DFT results

r2SCAN on r2SCAN+rVV10 geometries run on bare monoclinic-phase HfO2 (-111) substrate, surface Hf atom (bonded to 6 O, and to C of the adsorbate; 1.4 Å below the adsorbate-free surface's top heavy atom) beside intact adsorbed Ru(EtCp)2, coverage 0.76 per nm² finished: Bader charge of Hf (ground state) = 2.62 e, Bader charge of Hf (with the core hole, counting its charge) = 2.72 e